## olivine Mg₂SiO₄
PBEsol results
isotropic shear modulus: 77.2 GPa
isotropic Young's modulus: 192 GPa
isotropic Poisson's ratio: 0.244
elastic constant C11: 192 GPa
elastic constant C12: 70.6 GPa
elastic constant C13: 67.6 GPa
expt.: shear modulus = 81.6 GPa (300 K, isotropic average), Young's modulus = 201 GPa (orthorhombic, 293 K, polycrystal average from single-crystal data), Poisson's ratio = 0.242 (forsterite)

## tetragonal WSi₂ (space group I4/mmm)
LDA results
lattice constant a: 3.186 Å
lattice constant c: 7.771 Å
expt.: a = 3.213, c = 7.887 Å (C11b)